Simulation summary

orthorhombic CuLa$_{3}$(100) slab in Imm2, slab thickness = 3.6 Å by HISS (remark: doubtful: it includes the strain energy of another functional's geometry) => surface energy γ 0.89 J/m²
hexagonal IrLa$_{3}$Pd$_{2}$Sn$_{3}$(10$\bar{1}$0) slab in P$\bar{6}$2m, slab thickness = 6.5 Å by DFT-PBEsol => surface energy γ 1.21 J/m²
monoclinic AgBO$_{2}$(001) slab in C2/c, slab thickness = 3.8 Å by DFT-PBEsol => surface energy γ 0.57 J/m²
trigonal CY$_{2}$(11$\bar{2}$0) slab in P$\bar{3}$m1, slab thickness = 3.5 Å by DFT-PBEsol => surface energy γ 1.11 J/m²